Computed values

Crystal, Space group, Case, Method, Remark, Result
Pt2SnBi, P-6m2, "(11-20) surface, 6.4 Å film", AM05, -, density of states within about 0.2 eV of the Fermi level 0.631 states/eV per atom
ordered Hf0.25Zr0.25Ti0.5N, No. 166, "(11-20) face, 4.7 Å film", r²SCAN, -, density of states within about 0.2 eV of the Fermi level 0.571 states/eV per atom
InZrSc2, No. 119, "(100) face, 4.3 Å film", LDA, -, density of states within about 0.2 eV of the Fermi level 1.538 states/eV per atom
LaRuGe, P4/nmm, "(100) surface, 17.2 Å film", PBEsol, -, density of states within about 0.2 eV of the Fermi level 0.868 states/eV per atom
ordered In0.75Ga0.25P0.5Sb0.5, No. 160, -, vdW-DF2, -, density of states within about 0.2 eV of the Fermi level 0.042 states/eV per atom
V4GeSiN2, P-6m2, -, PBEsol, -, density of states within about 0.2 eV of the Fermi level 0.853 states/eV per atom; shear modulus (Hill average) 101.5 GPa; Young's modulus (Hill average) 263.2 GPa; elastic constant C11 312.6 GPa; elastic constant C12 151.2 GPa; elastic constant C13 169.3 GPa
In3Hf5, -, "film with its surfaces parallel to the (110) planes, about 11 Å thick ({100} on the underlying cubic axes)", WC, -, density of states within about 0.2 eV of the Fermi level 1.002 states/eV per atom
ordered PtGe0.5Si0.5, No. 26, "(010) face, 12.0 Å film", HSE06, -, density of states within about 0.2 eV of the Fermi level 0.335 states/eV per atom
Au8Ag, -, "(110) film, about 12 Å thick ({100} on the underlying cubic axes), with Pt for the outermost Au", HSE06, -, density of states within about 0.2 eV of the Fermi level 0.363 states/eV per atom
W2P3, No. 12, "(001) face, 7.6 Å film", vdW-DF, -, density of states within about 0.2 eV of the Fermi level 0.615 states/eV per atom
WCu4Al3, P4/mmm, "(110) surface, 9.7 Å film", HSEsol, doubtful, density of states within about 0.2 eV of the Fermi level 0.200 states/eV per atom
AlAg, No. 12, -, r²SCAN, -, density of states within about 0.2 eV of the Fermi level 0.253 states/eV per atom